* P substituting for Al at the (101)[010] symmetric tilt grain boundary in θ-CuAl2, 1.08 solute atoms per nm²: r2SCAN meta-GGA (remark: a lower structure of the clean boundary exists) minimum P-Cu distance 2.34 Å, minimum P-Al distance 2.43 Å, grain boundary expansion relative to the clean boundary, measured along the boundary normal 0.02 Å